r2SCAN+rVV10 gives the reaction O-H* + SiMe3(NHSiMe3) → O-SiMe2(NHSiMe3)* + CH4 (first ligand exchange) on low-cristobalite SiO2(101) carrying 4.9 single (Q³) SiOH groups per 100 Å² (1.63 nm² supercell) a highest occupied level of the slab (before the step, relative to vacuum) of -8.31 eV, a lowest unoccupied level of the slab (before the step, relative to vacuum) of -1.60 eV and a change in the cell's outward dipole (at the transition state, from the surface before the step) of 0.60 e Å.